{"compound": "SnCu", "space_group": "R-3m, No. 166", "method": "PBE", "electronic DOS in a window of about ±0.2 eV centered on the Fermi energy [states/eV per atom]": 0.376, "average v_F [10⁵ m/s]": 11.94}
{"compound": "Si2CGe", "space_group": "Cm, No. 8", "system": "-2% biaxial strain in the (010) plane", "method": "PBE", "remark": "doubtful: the k-mesh, or the interpolation on it, may be too coarse", "electronic DOS in a window of about ±0.2 eV centered on the Fermi energy [states/eV per atom]": 0.177}
{"compound": "Ni3Sn4", "space_group": "C2/m", "system": "-3% biaxial strain in the (100) plane", "method": "PBE", "electronic DOS in a window of about ±0.2 eV centered on the Fermi energy [states/eV per atom]": 0.360}
{"compound": "MnGa2PbO6", "space_group": "P-6m2, No. 187", "method": "MS2", "electronic DOS in a window of about ±0.2 eV centered on the Fermi energy [states/eV per atom]": 0.106, "spin polarization ratio near the Fermi energy [%]": 24.70, "maximum local spin moment [μB]": 3.666}
{"compound": "ZrPtSe4", "space_group": "P-3m1", "method": "GFN1-xTB (tight binding)", "remark": "doubtful: it relaxed to a cell whose proportions differ from the given one's by over 8%", "electronic DOS in a window of about ±0.2 eV centered on the Fermi energy [states/eV per atom]": 0.382, "elastic constant C11 [GPa]": 108.0, "elastic constant C12 [GPa]": 45.93, "elastic constant C13 [GPa]": 40.30, "elastic constant C33 [GPa]": 72.59, "elastic constant C44 [GPa]": -11.40}
{"compound": "Zr3TiN4", "space_group": "R-3m, No. 166", "method": "PBE", "electronic DOS in a window of about ±0.2 eV centered on the Fermi energy [states/eV per atom]": 0.357}
{"compound": "Sn3SiGe2", "space_group": "Imm2, No. 44", "system": "+2% biaxial strain in the (001) plane", "method": "r²SCAN", "remark": "doubtful", "electronic DOS in a window of about ±0.2 eV centered on the Fermi energy [states/eV per atom]": 0.061}
{"compound": "TaMo2", "space_group": "I4/mmm", "method": "r²SCAN", "electronic DOS in a window of about ±0.2 eV centered on the Fermi energy [states/eV per atom]": 0.408, "average v_F [10⁵ m/s]": 7.946}